Simulation summary

* Sc₂GaC (P6₃/mmc, no. 194): r2SCAN volumetric mass density 4.13 g/cm3, formation energy ΔEcp relative to the most competing phases 70 meV/atom, cohesive energy of the solid 5.25 eV per atom, density of states at the Fermi level 0.56 per eV per atom
* Ta₄Nb₄Re (I4/mmm, no. 139): r2SCAN volumetric mass density 13.50 g/cm3, formation energy ΔEcp relative to the most competing phases 6 meV/atom, cohesive energy of the solid 7.31 eV per atom, density of states at the Fermi level 1.05 per eV per atom
* RbCd₄As₃ (R3̄m, no. 166): r2SCAN+rVV10 volumetric mass density 5.91 g/cm3, formation energy ΔEcp relative to the most competing phases 6 meV/atom, cohesive energy of the solid 2.25 eV per atom, density of states at the Fermi level 0.01 per eV per atom
* Ca2AgSi3 (Fmmm): r2SCAN volumetric mass density 3.51 g/cm3, formation energy ΔEcp relative to the most competing phases -78 meV/atom, cohesive energy of the solid 4.02 eV per atom, density of states at the Fermi level 0.13 per eV per atom
* Tl₂BaSnTe₄ (I4̄2m, no. 121): r2SCAN volumetric mass density 6.68 g/cm3, formation energy ΔEcp relative to the most competing phases 5 meV/atom, cohesive energy of the solid 3.09 eV per atom
* Li₃Ba₄H₁₀ (I4/mmm, no. 139): r2SCAN+rVV10 volumetric mass density 4.02 g/cm3, formation energy ΔEcp relative to the most competing phases 34 meV/atom, cohesive energy of the solid 2.78 eV per atom, density of states at the Fermi level 0.18 per eV per atom
* ZrNbHgC (P6₃mc, no. 186): r2SCAN volumetric mass density 9.80 g/cm3, formation energy ΔEcp relative to the most competing phases 41 meV/atom, cohesive energy of the solid 5.61 eV per atom, density of states at the Fermi level 0.50 per eV per atom
* AsSeS (C2/m): r2SCAN+rVV10 volumetric mass density 4.54 g/cm3, formation energy ΔEcp relative to the most competing phases 110 meV/atom, cohesive energy of the solid 2.98 eV per atom